{"compound": "HfNi₂Si₃Ti₂", "space_group": "No. 6", "system": "(001)-plane biaxial strain: +3%", "method": "PET-OMat-S (machine-learned potential)", "E(ε) − E(0) [meV atom⁻¹]": 11.20, "average in-plane stress (σ_xx + σ_yy)/2 (tensile > 0) [GPa]": 3.830}
{"compound": "ordered In₀.₅Sc₀.₅N", "space_group": "No. 156", "system": "ε_[11̄00] = -1%, uniaxial", "method": "rev-vdW-DF2", "E(ε) − E(0) [meV atom⁻¹]": 0.624, "applied uniaxial stress (σ > 0 for tension) [GPa]": -1.314}
{"compound": "Sb₂Sn₃Te₆", "space_group": "No. 12", "system": "under biaxial strain of +1.5% in the (010) plane, other dimensions fixed", "method": "PET-OMAD-S (machine-learned potential)", "E(ε) − E(0) [meV atom⁻¹]": 4.256, "average in-plane stress (σ_xx + σ_yy)/2 (tensile > 0) [GPa]": 1.379}
{"compound": "ordered Mg₀.₅Zn₀.₅O", "space_group": "No. 164", "system": "ε_[112̄0] = -2.4%, uniaxial", "method": "PET-MAD-S 1.6 (machine-learned potential)", "E(ε) − E(0) [meV atom⁻¹]": 4.723, "applied uniaxial stress (σ > 0 for tension) [GPa]": -6.802}